Computed values

Si(OEt)4 adsorbed on hydroxylated hexagonal La2O3(0001), with 10.0 OH per nm², adsorbed as the whole molecule, 0.83 per square nanometre by r²SCAN+rVV10 (remark: one of several forms of this termination; the surface is metastable, as it has a lower form) -> shortest O-La bond length between adsorbate and surface 2.98 Å, shortest Si-O bond length between adsorbate and surface 1.72 Å, d_min(H···O) for O-H···O hydrogen bonds donated by the surface 1.85 Å, largest adsorption-induced change in Si-O bond length 0.164 Å, largest adsorption-induced change in C-O bond length -0.019 Å